substrate-free Hf0.5Zr0.5O2 film 6 cation layers thick, cut parallel to the (-111) plane of the monoclinic P21/c crystal, Hf and Zr in alternate planes, bare, 2 Lu on Hf sites and 1 O vacancy per 44 Å² cell, dopants in the second cation layer by r2SCAN+rVV10 (remark: not checked against measurements; includes a move of the O vacancy to the surface) => average effective coordination number of Lu 6.65, mean Lu–ligand bond length 2.226 Å, mean Lu Bader charge 2.12 e, distance between the two closest Lu atoms 3.39 Å, smallest separation between lutetium and a vacant oxygen site 4.66 Å, mean change of the bond vectors well away from the dopants 0.06 Å